Zr3TiO8 in I-42m, +1.5% biaxial strain in the (001) plane / DFT (PBE) / a-axis length: 5.146 Å / c lattice constant: 10.46 Å / ρ$_{calc}$: 5.388 g/cm³ / ⟨d$_{NN}$⟩: 2.004 Å / smallest first-neighbour distance of titanium: 1.868 Å / maximum distance from Ti to its first-shell neighbors: 1.868 Å
In$_2$PAs in P-4m2, No. 115, under biaxial strain of -0.5% in the (001) plane / PBE+D3(BJ) / mean atomic volume: 26.9 Å^3/atom
GdRh$_3$Hg$_3$Ge$_4$ in P-6m2, No. 187 / PBE+U / mean atomic volume: 18.9 Å^3/atom
CoPtNi$_2$ in R3m, No. 160 / DFT (PBE) / ρ$_{calc}$: 12.42 g/cm³ / ⟨d$_{NN}$⟩: 2.511 Å / a-axis length: 2.624 Å / c lattice constant: 24.98 Å / mean bond length between the Pt site and its 12 nearest neighbours: 2.648 Å
zincblende cadmium(II) oxide / DFT (PBEsol) / ρ$_{calc}$: 6.531 g/cm³ / ⟨d$_{NN}$⟩: 2.197 Å / a-axis length: 5.074 Å / mean bond length between the Cd site and its 4 nearest neighbours: 2.197 Å [experiment: CdO (cubic, Fm-3m): density = 8150 kg/m³ (298 K)]
IrCuAl in F-43m, No. 216 / DFT (LDA) / mean atomic volume: 14.5 Å^3/atom
Pb$_2$Hg$_3$Se$_5$ in I-4m2, No. 119 / PET-MAD-S 1.6 (machine-learned potential) / frequency of the lowest Γ-point optical mode (negative values denote imaginary frequencies): -32.39 cm-1
tetragonal NbHfSr2O6 in P4/mmm, no. 123, [001] axis strained uniaxially by +2.25% / DFT (PBE) / mean atomic volume: 14.0 Å^3/atom
β-diplatinum silicide, under biaxial strain of +2.4% in the (0001) plane / DFT (PBEsol) / a-axis length: 6.647 Å / c lattice constant: 3.412 Å / ρ$_{calc}$: 15.96 g/cm³ / ⟨d$_{NN}$⟩: 2.440 Å / smallest first-neighbour distance of platinum: 2.394 Å / maximum distance from Pt to its first-shell neighbors: 2.830 Å [experiment: unstrained Pt2Si (hP9, P-62m): a = 6.43 Å; unstrained Pt2Si (β, Fe2P type, P-62m): density = 16.271 g/cm³ (X-ray density)]
HfMoN2 in P-6m2, -4.5% biaxial strain in the (0001) plane, other dimensions held / DFT (PBE) / ⟨d$_{NN}$⟩: 2.006 Å / smallest first-neighbour distance of nitrogen: 2.006 Å / maximum distance from N to its first-shell neighbors: 2.223 Å
Ga$_4$PBi$_2$Sb in I-42m, No. 121 / DFT (PBEsol) / mean atomic volume: 27.5 Å^3/atom
Ge$_4$S$_2$SeTe in Pm, No. 6 / rev-vdW-DF2 / m$_h$* (harmonic average over directions): 0.297 mₑ
NiAuCo2In2 in P3m1 / BLYP / magnetic moment per atom: 0.33 μB/atom
hexagonal cadmium telluride / DFT (r2SCAN) / shear modulus (VRH average): 13.58 GPa / Young's modulus (Voigt–Reuss–Hill average): 36.64 GPa / single-crystal elastic constant C11: 59.16 GPa / single-crystal elastic constant C12: 33.19 GPa / single-crystal elastic constant C13: 27.04 GPa [experiment: CdTe (F-43m): shear modulus = 14 GPa (polycrystal, 298 K); CdTe (cubic, F-43m): Young's modulus = 36.52 GPa]
Cr$_3$FeO$_6$ in Cmc2$_1$, No. 36 / PBE+U / maximum site-projected spin moment: 4.210 μ_B
Ge$_4$SSe$_3$ in Pm, No. 6, ε = +1% along [010], all other strain components zero / HSE06@PBE / theoretical minimum direct band gap: 1.558 eV
InGa$_3$Se$_3$S in P3m1, No. 156, +1.5% strain applied along the [0001] axis / PET-OMat-S+D3(BJ) (machine-learned potential) / mean atomic volume: 25.3 Å^3/atom
PtNiSi in F-43m, No. 216, at p = 20 GPa / DFT (PBE) / mean atomic volume: 13.5 Å^3/atom
Ag3Cu2NiSn2 in Pmm2 / DFT (r2SCAN) / maximum distance from Cu to its first-shell neighbors: 3.063 Å
Pb$_2$HfTiO$_6$ in P4mm, No. 99 / DFT (PBE) / ε(0): 105.9
Pt$_3$In in Pm-3m, No. 221, cell parameters taken from Ag$_3$In / DFT (PBEsol) (remark: without LO-TO splitting) / maximum zone-center phonon frequency (no LO-TO splitting): 136 cm-1
Ti$_3$V$_3$C$_4$Si$_2$ in P3m1, No. 156 / DFT (r2SCAN) (remark: doubtful: it includes the strain energy of another functional's geometry) / formation enthalpy: -0.77 eV/atom
V$_2$OTeI$_2$ in P4mm, No. 99, at p = 2 GPa / rev-vdW-DF2 / near-Fermi-level density of states (DOS, window half-width ≈ 0.2 eV): 0.793 states/eV per atom
Ba$_2$TiPbO$_6$ in Amm2, No. 38, (001)-plane biaxial strain: +1.5%, cell clamped out of plane / DFT (r2SCAN) / strain energy: 5.496 meV atom⁻¹ / average in-plane stress (tensile positive): 4.284 GPa